Simulation summary

Q: What does rev-vdW-DF2 give for Sc(CH3NC(CH3)NCH2) adsorbed on Sc/Si-terminated ScSi(010) (axes c < a < b)?
A: The shortest Sc–Si bond length between adsorbate and surface is 2.59 angstrom, the shortest Sc-Sc bond length at the adsorbate/surface interface is 3.28 angstrom, the shortest C–Sc bond length between adsorbate and surface is 2.33 angstrom, the shortest N–Sc bond length between adsorbate and surface is 2.23 angstrom, the longest Sc-N bond length in the adsorbate is 2.27 angstrom and the longest C-N bond length in the adsorbate is 1.47 angstrom.